Calculated properties

At the hybrid DFT (HSE06) level, Al2V2O7 in No. 15 shows a net magnetic moment of 0.18 μB/atom.
At the DFT (r2SCAN) level, Cd2HgS2Se in No. 44 shows a formation energy of -0.61 eV/atom.